crystal  space group  system  method  remark  result
S substituting for Si at the coincidence interface of tetragonal MoSi2(110) with bcc Ta(110)  -  one solute atom per 1.06 nm², matched at 3:7 surface cells, rotated by 24.7°, Ta strained by 1.4% and -3.1%  RPBE  the same calculation in r2SCAN missed its lab check; an idealized interface, with no sites tried inside the Ta; the conductor would break within itself first  solute-induced change in the work of separation per solute atom in the Rice-Wang model, solute on the Ta side after fracture (negative = embrittling) -2.98 eV
amorphous In-Ga-Zn oxide (In:Ga:Zn = 4:2:3)  -  O atom (bonded to 1 In and 2 Ga; 2.74 Å from the defect) at an O vacancy holding one H (charge -1; as H on metal; the missing O was bonded to 2 In and 2 Ga; nearest metals In at 1.5 Å, Zn at 1.7 Å, In at 2.3 Å, Ga at 2.8 Å and Ga at 3.7 Å)  r2SCAN  such values missed their lab check; a learned potential made the glass; metals trap two of the electrons, and in HSE06 such forms are almost never as stable as charge +1  NQCC C_Q for ¹⁷O 5.28 MHz; electric field gradient asymmetry parameter 0.43
rutile tin dioxide  P4$_{2}$/mnm  vanadium substituting for Sn, with the pure elements as reservoirs  HSE06  a hybrid suits this metal reservoir poorly; not checked against measurements  energy of defect formation with the Fermi level at the gap centre -2.30 eV; most stable charge state with the Fermi level at midgap 0.00 e; ΔE$_{f}$(q = +1) with the Fermi energy at the VBM -3.37 eV; ΔE$_{f}$(q = 0) with the Fermi energy at the VBM -2.30 eV; ΔE$_{f}$(q = -1) with the Fermi energy at the VBM 0.42 eV
CoLaGe$_{3}$  I4mm  r2SCAN structure  r²SCAN + Boltzmann transport with a constant mean free path  this method missed its lab check; the bands' parts of the mean Hall coefficient nearly cancel, so unequal scattering could change even its sign  normal Hall coefficient at 295 K (low field along a, negative for n-type conduction) 0.561 ×10⁻¹⁰ m³/C; low-field ordinary Hall coeff. (295 K, B ∥ c, n-type negative) 1.71 ×10⁻¹⁰ m³/C; direction-averaged initial slope dρ_H/dB of the ordinary Hall resistivity at 295 K (negative if electron-like) 0.945 ×10⁻¹⁰ m³/C
niobium trialuminide  I4/mmm  one F atom captured by the Nb monovacancy, F next to 2 Al  RPBE on rescaled r²SCAN geometries  not checked against measurements  binding energy E$_{b}$ between the vacancy and the F interstitial (zero-point vibrations omitted, positive if binding is favourable) 2.37 eV; E$_{b}$(F–vacancy) for interstitial F (positive = bound, incl. r²SCAN ZPE) 2.40 eV
pyridine on clean Ru(0001)  -  coverage 0.99 per nm², intact  rev-vdW-DF2  the same calculation in r2SCAN+rVV10 missed its lab check  adsorption energy, negative when adsorption is favourable -2.45 eV
unpassivated (111)-oriented CoSi$_{2}$ with a terminal Si-Co-Si trilayer  -  reaction BuSH → SBu* + H* (by S-H scission; BuSH = butanethiol), 1.10 nm² cell, gas at 10 Pa  transition-state theory on optB88-vdW//r²SCAN+rVV10  r2SCAN+rVV10 missed its lab check on sticking probabilities; assumes that the H is carried off  common logarithm of the net per-site reaction rate in s⁻¹ at 150 °C, competition from other reactions ignored 4.4; common logarithm of the net per-site reaction rate in s⁻¹ at 250 °C, competition from other reactions ignored 4.4; common logarithm of the net per-site reaction rate in s⁻¹ at 350 °C, competition from other reactions ignored 4.3; common logarithm of the net per-site reaction rate in s⁻¹ at 450 °C, competition from other reactions ignored 4.0
heavily titanium-doped SnO$_{2}$ (P42/mnm) with 2.08% tin-site substitution (5.7×10²⁰ cm⁻³)  -  periodic array of neutral dopants, at the undoped r2SCAN lattice, no spin-orbit coupling  LAK on r²SCAN geometries  not checked against measurements  scattering potential of the dopant for conduction electrons (product of cell volume and r.m.s. matrix element, wave vector change 0.57 Å⁻¹, 1.07 eV from the band edge) 68 eV Å³
Cu2O(100) with 5.6 bridging OH per nm² (a model of copper's native oxide), carrying the product of O-H* + RuO4 → O-RuO3(OH)*  -  H2 adsorbed, 1.43 nm² cell  r²SCAN+rVV10  the precursor's own reaction is doubtful  Δμ$_{z}$ of the cell on adsorption, with z along the outward normal and positive meaning positive end outward 0.00 e Å; zero-point energy (ZPE) contribution to the adsorption energy 0.06 eV; molar entropy of adsorption (harmonic) at 250 °C and 1 bar -77 J/(mol K)
isolated Rb⁰–Ba⁰ atom pair  -  lowest electronic state found, spin-unrestricted  scalar-relativistic r²SCAN  -  mean-square total spin ⟨S²⟩ at a distance of 3.75 Å 1.03; mean-square total spin ⟨S²⟩ at a distance of 4 Å 0.77
ZrO$_{2}$ (Pca2₁) doped with Sn at 18.8% of the cation sublattice  -  stress-free, one quasi-random Zr26Sn6O64 cell, uniform polarization reversal with oxygen crossing the cation planes, through Pbcm  r²SCAN+rVV10  -  mean distance moved by the anions relative to the cations 0.778 angstrom; average dynamical charge per anion along the switching path -2.05 e
monoclinic hafnium oxide  -  Se substituting for O (Se$_{O}$), charge 0, on the O site with 3 Hf at 2.04 to 2.14 Å, atom: O with 3 Hf at 2.03 to 2.29 Å, 2.8 Å from the defect  r²SCAN ΔSCF  such values missed their lab check  oxygen 1s core-electron binding energy minus its value at the same site in the defect-free lattice -0.40 eV; O 1s XPS chemical shift vs. the mean of all oxygen sites in the defect-free crystal -0.64 eV; O 1s initial-state CLS vs. the equivalent site in defect-free bulk -0.24 eV; ΔE$_{B}$(O 1s) due to final-state effects (vs. the same site in the pristine host) -0.16 eV